Calculated properties

bare β-Ga2O3(010), etch step *Ga + *OH + HCl(g) → *Ga-Cl + H2O(g) (HCl turning OH into H2O; once the site has reacted with 1 HCl), 1.37 nm² cell
functional: r2SCAN+rVV10
remark: not checked against measurements; a barrierless path may exist; a higher saddle may lie on the way; includes a rearrangement after desorption; the surface is metastable, as it has a lower form
overall barrier (largest rise from any state to a later one, desorption included): 1.44 eV

the reaction Rh(hfac)(CO)2* → Rh(hfac)(CO)* + CO* on Rh(111) precovered with 4.5 C2H5 per nm², 1.57 nm² cell, hfac: hexafluoroacetylacetonate
functional: harmonic transition-state theory on r2SCAN+rVV10//rev-vdW-DF2
remark: the same calculation in rev-vdW-DF2 missed its lab check on clean surfaces' barriers; the slab's lower magnetic state isn't used; may be too fast, as any rise to the separated fragments isn't counted
log10 of the forward rate constant in s⁻¹ (200 °C): 12.4
log10 of the forward rate constant in s⁻¹ (300 °C): 12.5
log10 of the forward rate constant in s⁻¹ (400 °C): 12.5
log10 of the reaction probability per collision from the gas (300 °C, if the layer doesn't block it): 0.0

adsorbate-free α-Al$_{2}$O$_{3}$(0001), reaction Al* + 3 HCl(g) + 2 NMe3(g) → Al vacancy holding 3 H + AlCl3(NMe3)2(g) at a top Al atom (originally bonded to 3 O), 1.37 nm² surface cell
functional: rev-vdW-DF2//r2SCAN+rVV10
remark: not checked against measurements
overall reaction energy per atom removed: -3.66 eV

gaseous RhCp(chd), name: (1,3-cyclohexadiene)(cyclopentadienyl)rhodium
functional: binary-encounter-Bethe (BEB) theory on G0W0 levels//ωB97X-D3(BJ)
remark: not checked against measurements
electron-impact ionization rate coefficient (Maxwellian electrons, kT = 2 eV): 2.1e-15 m³/s
electron-impact ionization rate coefficient (Maxwellian electrons, kT = 3 eV): 1.2e-14 m³/s
electron-impact ionization rate coefficient (Maxwellian electrons, kT = 5 eV): 6.3e-14 m³/s
electron-impact ionization rate coefficient (Maxwellian electrons, kT = 10 eV): 2.8e-13 m³/s

a single In adatom at an A step (with a square microfacet) of Os(0001)
functional: transition-state theory on RPBE with r2SCAN+rVV10's prefactor
remark: the same calculation in r2SCAN+rVV10 missed its lab check on barriers; only a scale, as the barrier is under 3 kT
rate per path of descending the step by a hop (400 °C): 4.8e+10 s⁻¹

amorphous In2O3, O atom (neighbours In at 2.12 Å (which has 6 O), In at 2.15 Å (6 O), In at 2.21 Å (6 O)), defect-free, quenched sample 5, 1 eV broadening, energy scale calibrated to ZnO's measured peak
functional: r2SCAN with half a core hole
remark: such values missed their lab check; a learned potential made the glass
onset of the O K-edge absorption (where the cross-section reaches 0.25 Mb): 531.21 eV
centroid of the O K-edge absorption (over 528 to 548 eV): 537.91 eV
peak energy of the O K-edge absorption (1st of 2 peaks): 533.4 eV
peak energy of the O K-edge absorption (2nd of 2 peaks): 537.8 eV

SiC in F$\bar{4}$3m, recoil event initiated on the carbon sublattice, PKA coordinated by 4 Si, 184-atom supercell, 0 K, recoil direction [-0.2 -1 -0.57], 29° from the direction to a bonded neighbor, impact parameter 0.9 Å with the Si atom 1.6 Å ahead
functional: r2SCAN molecular dynamics
remark: not checked against measurements; the damage lies in a narrow window, as a stronger kick left none; from the kinematics of one head-on collision with a free atom
minimum H ion energy to give the threshold recoil (for any lasting damage): 120 eV
minimum He ion energy to give the threshold recoil (for any lasting damage): 45.6 eV
minimum B ion energy to give the threshold recoil (for any lasting damage): 34.3 eV
minimum F ion energy to give the threshold recoil (for any lasting damage): 36.0 eV
minimum Ar ion energy to give the threshold recoil (for any lasting damage): 48.1 eV
minimum As ion energy to give the threshold recoil (for any lasting damage): 71.8 eV

O_i point defect near the interface of a-HfO$_{2}$ on a-Al$_{2}$O$_{3}$, 0.9 Å into the amorphous HfO2 from interface 1, bonded to 1 Hf + 1 O at charge +2, bonded to 2 Al + 1 Hf at charge -2
functional: HISS
remark: one site in one model; a metastable level in HSE06; includes a wider rearrangement of the stack; not converged with the cell's size; its depth differs with its charge; the same calculation in HSE06 missed its lab check
transition level above valence band of amorphous HfO2 (+1/-2): 2.15 eV
transition level above valence band of amorphous HfO2 (0/-1): 2.65 eV

surface reaction SiH$_{2}$Cl$_{2}$_ad → SiHCl$_{2}$_ad + H_ad on Si-terminated Mo$_{3}$Si(110) in the presence of 17.0 coadsorbed O per nm², surface cell area 1.35 nm²
functional: harmonic transition-state theory on rev-vdW-DF2
remark: this method missed its lab check on clean surfaces' barriers; the surface itself rearranges; the layer rearranges into a lower form than its reference; it may split as it lands; the layer has a lower arrangement that the search missed; the barrier may be too high, as the path starts above the reactants' lowest state; counts from the reactant's rearranged layer; the top may be too high, as its layer is in a higher form than the reactant's; the search may have missed a lower arrangement of the layer; may include a further rebuilding of the surface
log10 of the forward rate constant in s⁻¹ (200 °C): -54.4
log10 of the forward rate constant in s⁻¹ (300 °C): -42.9
log10 of the forward rate constant in s⁻¹ (400 °C): -34.8

O vacancy near the interface of amorphous Al$_{2}$O$_{3}$ on bixbyite In$_{2}$O$_{3}$(001), within a-Al$_{2}$O$_{3}$, 4.1 Å beyond interface 2, first shell of 3 Al
functional: TASK
remark: one site in one model; one charge is only metastable; a nearby site is lower; a lower state of another sort isn't counted; not converged with the cell's size; a lower structure may be missing; the same calculation in HSE06 missed its lab check
transition level above valence band of bixbyite In2O3 (+2/+1): 4.44 eV
transition level above valence band of bixbyite In2O3 (+2/0): 3.89 eV

bare ($\bar{1}$11) surface of monoclinic ZrO$_{2}$, band of the symmetric Si-C stretch of CH3 bonded to Si (one mode per cell) at the reacting site after the step SiMe3(NMe2) → SiMe3* + NMe2*, cell area 1.3 nm²
functional: r2SCAN+rVV10
remark: such values missed their lab check in r2SCAN+rVV10; the product may have lower forms
harmonic wavenumber: 622 cm-1
harmonic wavenumber with D in place of H: 550 cm-1

Ti on Ru's site in amorphous Ru50Ti50, mean over sites
functional: RPBE on r2SCAN geometries
remark: not checked against measurements; a learned potential made the glass; only 2 sites gave a value; sites were chosen for an easy hop of the host's atom
binding energy to a neighbouring Ru vacancy (positive if they attract): -0.42 eV
barrier to hop into a neighbouring Ru vacancy: 0.48 eV

clean (001) surface of monoclinic WO$_{3}$, ordered monolayer of the carboxylic acid C7H5F9O2 (R-COOH → RCOO* + H*, R = 1H,1H,2H,2H-perfluorohexyl, H* on a surface anion), molecular coverage 1.84 nm⁻², 1 per periodic cell
functional: rev-vdW-DF2
remark: this kind of calculation missed its lab check; such changes were mostly too negative; protons moved, so the layer isn't quite the equation's product
change in work function on coating (the step in the vacuum level, with no band bending): -1.06 eV

hydroxyl-covered wurtzite-type ZnO(0001) bearing 5.6 bridge-bonded OH groups per square nanometer, Si atom (in H8NSi3; bonded to 2 H and N, and to O of the surface; Si-N 1.76 Å, Si-surface O 1.69 Å) of reacted trisilylamine (split into H8NSi3 (on O and Zn) and H (on Zn)), adsorption density 0.92 nm⁻²
functional: r2SCAN ΔSCF on r2SCAN+rVV10 geometries
remark: not checked against measurements; the slab has an unscreened polarization field; other products may be lower
core-level Si 2p3/2 binding-energy shift (relative to Si bonded to 3 H and N in gaseous SiH3(NSi2H6)): -2.18 eV
initial-state part of the Si 2p3/2 shift (relative to Si bonded to 3 H and N in gaseous SiH3(NSi2H6)): -0.73 eV
final-state (screening) part of the Si 2p3/2 shift (relative to Si bonded to 3 H and N in gaseous SiH3(NSi2H6)): -1.45 eV

HfO$_{2}$ (polar orthorhombic, No. 29) doped with Mg and Mo on 3.12% and 3.12% of the cation sites respectively, fully relaxed (zero stress), one Hf$_{30}$MgMoO$_{64}$ SQS realization, single ferroelectric domain, Voigt axes 1 ∥ long lattice vector and 3 ∥ P counted from fluorite
functional: r²SCAN
remark: not checked against measurements
elastic constant C11: 336 GPa
elastic constant C22: 396 GPa
elastic constant C33: 393 GPa
elastic constant C23: 124 GPa
elastic constant C13: 92 GPa
elastic constant C12: 124 GPa

aqueous conversion of [Pb(C4H5O6)(H2O)4]⁺ (roughly square pyramidal, singlet, ligand bound by 1 carboxyl O, protonated at alcohol O ×2 and carboxyl O) to [Pb(C4H5O6)(H2O)3]⁺ (seesaw, singlet, ligand bound by 1 carboxyl O, protonated at alcohol O ×2 and carboxyl O), balanced by liquid water; ligand, in any protonation state: L-tartrate
functional: PBE0-D3(BJ)/SMD//B3LYP-D4 with no outer waters
remark: not checked against measurements
standard Gibbs energy change at 25 °C: 0.4 kJ/mol

otherwise clean (11$\bar{2}$0)-oriented InN surface, reaction CH3* + H* → CH4(g) (recombinative desorption) at two bonded surface atoms (In-CH3 and N-H), 1.40 nm² surface cell
functional: RPBE//r2SCAN+rVV10
remark: not checked against measurements; the surface rearranged as it relaxed
reaction energy (to the separated products): 0.52 eV
reaction energy (to the adsorbed products, before desorption): 0.66 eV
desorption energy of the gaseous product: -0.14 eV

TiN in Fm$\bar{3}$m, ordered alloy with molybdenum at a site fraction x = 1/8 on the titanium sublattice, neutral Ti7MoN8 cell of symmetry Fm-3m
functional: r²SCAN
remark: good to about 1 Å³
volume change per Mo atom (from the pure host): 1.1 Å³

Si$_{2}$CN$_{4}$ in Aea2, sodium at the silicon position
functional: HSE06
distance from the Na atom to its nearest neighbour, N (charge +3): 2.44 Å
displacement of the Na atom from the lattice site (charge +3): 3.13 Å
distance from the Na atom to its nearest neighbour, N (charge 0): 2.40 Å
displacement of the Na atom from the lattice site (charge 0): 1.92 Å
distance from the Na atom to its nearest neighbour, N (charge -1): 2.33 Å
displacement of the Na atom from the lattice site (charge -1): 1.50 Å

proton dissociation step [Rh(NH$_{3}$)(H$_{2}$O)$_{5}$]^3+ <=> [Rh(NH$_{3}$)(OH)(H$_{2}$O)$_{4}$]^2+ + H^+ in water
functional: r2SCAN-D4/SMD//B3LYP-D4 with no outer waters and a literature proton hydration energy
remark: the same calculation in ωB97M-V/SMD missed its lab check; the method's mean absolute error on like measurements is 4.0 log units
pKa at 25 °C: -4.3

diamond (Fd-3m) with Ge on 0.781% of the C sites (1.4×10²¹ cm⁻³), periodic array of neutral dopants, at the undoped r2SCAN lattice, no spin-orbit coupling
functional: TASK on r2SCAN geometries
remark: not checked against measurements
shift of the valence band edge on doping (aligned at the host's cores): 0.123 eV
spectral weight kept by the valence band edge: 93 %
share of the valence band edge on Ge: 3.6 %
shift of the conduction band edge on doping (aligned at the host's cores): -0.001 eV
spectral weight kept by the conduction band edge: 98 %
share of the conduction band edge on Ge: 2.1 %

Ir(CH2CHCH2)3 adsorbed on Ir(211) precovered with 7.7 NH per nm², 1.82 nm² cell
functional: rev-vdW-DF2
net Bader charge on the adsorbate: -0.37 e
work function change on adsorption: -0.04 eV
highest harmonic wavenumber of the adsorbate: 3083 cm-1

(10$\bar{1}$0) surface of β-Si$_{3}$N$_{4}$ terminated by NH$_{2}$ (4.5 nm⁻²) and NH (4.5 nm⁻²), etch step (*N)3Si(OH) + H2O(g) + H2O(g) → (*N)2Si(OH)2 + *NH + H2O(g) (H2O breaking the Si-N back bond, with a second H2O as the proton's relay), 1.32 nm² surface cell
functional: r2SCAN+rVV10
Si-O distance at the transition state (a bond that the reaction forms): 1.78 Å
O-H distance at the transition state (a bond that the reaction forms): 1.21 Å
N-H distance at the transition state (a bond that the reaction forms): 1.60 Å
O-H distance at the transition state (a bond that the reaction breaks, shorter of two): 1.08 Å
O-H distance at the transition state (a bond that the reaction breaks, longer of two): 1.17 Å
Si-N distance at the transition state (a bond that the reaction breaks): 2.04 Å

α-cristobalite SiO2(101) with 2.4 OSiMe3 and 2.4 OH per nm², surface C atom (bonded to 3 H, and to C of the adsorbate; 0.2 Å above the adsorbate-free surface's top heavy atom) beside reacted HCHO (turned into C2H5O (with CH3 from the slab, on Si)), coverage 0.61 per nm²
functional: r2SCAN on r2SCAN+rVV10 geometries
remark: one of several forms of this termination; other products may be lower
Bader charge of C (ground state): 0.05 e
Bader charge of C (with the core hole, counting its charge): -1.12 e

an O vacancy with added S near the interface of amorphous SiO2 on amorphous InGaZnO4, 6.4 Å into the amorphous InGaZnO4 from interface 1
functional: TASK
remark: one site in one model; the glass itself may hold the carrier; the passivant doesn't stay bonded at the defect; includes a wider rearrangement of the stack; an unsure charge correction; the same calculation in HSE06 missed its lab check
transition level above valence band of amorphous InGaZnO4 (+6/+4): 0.78 eV

homogeneous gas-phase protolytic reaction between SiH(CH$_{3}$)$_{3}$ and HBr producing SiHBr(CH$_{3}$)$_{2}$ and CH$_{4}$
functional: ωB97X-D3(BJ)
reaction entropy at 298 K and 1 bar: 3.2 J/(mol K)
zero-point contribution to the reaction enthalpy: 8.8 kJ/mol

hydroxylated anatase TiO$_{2}$(001) (4.7 terminal OH nm⁻²), reaction (O)2Ti(OiPr)2* + H2O → (O)2Ti(OH)(OiPr)* + iPrOH (co-reactant's ligand exchange; following O-H* + Ti(OiPr)4 → O-Ti(OiPr)3* + iPrOH and then O-H* + O-Ti(OiPr)3* → (O)2Ti(OiPr)2* + iPrOH; the grafted Ti is bonded to two O of the surface), 1.28 nm² surface cell
functional: r2SCAN+rVV10
remark: this method missed its lab check on barriers
activation barrier (from the adsorbed state): 0.39 eV
transition-state energy (relative to the separated reactants): -0.32 eV
reverse barrier (from the adsorbed products): 0.17 eV
overall barrier (largest rise from any state to a later one, desorption included): 1.01 eV

InGaZnO$_{4}$ (amorphous, low density, 5.53 g/cm³), O atom (bonded to 2 In and 1 Ga; 3.38 Å from the defect) at an O vacancy holding two H (charge 0; as two H on metals; the missing O was bonded to 3 In and 1 Ga; nearest metals Ga at 1.9 Å, In at 2.3 Å, In at 2.4 Å, In at 2.8 Å and Zn at 3.3 Å)
functional: LAK on r2SCAN geometries
remark: such values missed their lab check; a learned potential made the glass; includes a lasting rearrangement of the glass
quadrupole coupling C_Q of ¹⁷O: 4.75 MHz

GaSb (F-43m) with S on 6.25% of the Sb sites (1.1×10²¹ cm⁻³), periodic array of neutral dopants, at the undoped r2SCAN+rVV10 lattice, no spin-orbit coupling
functional: TASK on r2SCAN geometries
remark: not checked against measurements
dopant scattering potential for electrons (rms matrix element times cell volume, between states 1.03 Å⁻¹ apart and 0.17 eV from the band edge): 96 eV Å³

decomposition of SiI$_{3}$N(C(CH$_{3}$)(NCH(CH$_{3}$)$_{2}$))(CH(CH$_{3}$)$_{2}$)* into SiI$_{2}$N(C(CH$_{3}$)(NCH(CH$_{3}$)$_{2}$))(CH(CH$_{3}$)$_{2}$)* and I* on the Ni/Si termination of NiSi(010) (b < a < c axis convention)
functional: rev-vdW-DF2
remark: not checked against measurements; the surface itself rearranges; a lower, chelated state may have been missed
reaction energy (each species adsorbed separately): -2.28 eV

film of HfO$_{2}$ on SiO$_{2}$-covered Si(110), O vacancy (charge +2; 2.9 Å into the amorphous HfO2 from the SiO2/HfO2 interface nearest the channel's upper face; nearest its centre are O at 0.2 Å, Hf at 2.2 Å and Hf at 2.2 Å) in a stack
functional: PBEsol on HSE06 geometries
remark: atoms' shifts narrowly missed their lab check; one small model of the interface; atoms move off their sites; the defect has rebonded away from its first site
initial-state O 1s binding-energy shift caused by the defect (one atom 3.5 Å from the defect's centre, the 3rd highest in value of 3 sorts there): 0.18 eV
initial-state O 1s binding-energy shift caused by the defect (one atom 3.5 Å from the defect's centre, the 2nd highest in value of 3 sorts there): 0.25 eV
initial-state O 1s binding-energy shift caused by the defect (one atom 3.5 Å from the defect's centre, the highest in value of 3 sorts there): 0.34 eV
initial-state O 1s binding-energy shift caused by the defect (one atom 3.7 Å from the defect's centre): 0.15 eV
initial-state Hf 4f binding-energy shift caused by the defect (one atom 3.8 Å from the defect's centre): 0.18 eV

one extra Rh atom in phosphosilicate glass whose P:Si atomic ratio is 1:8, charge state q = 0, arithmetic mean over cells
functional: r²SCAN
remark: not checked against measurements; the glass is a bond-switching model
barrier to migrate 10 Å from its lowest site: 1.58 eV